rMS-RPBEl run on U-Pt-Sn compound UPt2Sn (P63/mmc), Sn-site In (In_Sn), 1/8 substitution finished: density of states within about 0.4 eV of the Fermi level = 1.581 states/eV per atom, spin polarisation near the Fermi level = 42.17 %, net spin moment of the cell = 10.91 μB, largest spin moment on one atom = 1.292 μB
DFT-r2SCAN run on molybdenum chromium carbide MoCrC2 (P63/mmc), Cr-site Co (Co_Cr), 12.5% Co doping finished: density of states within about 0.4 eV of the Fermi level = 0.541 states/eV per atom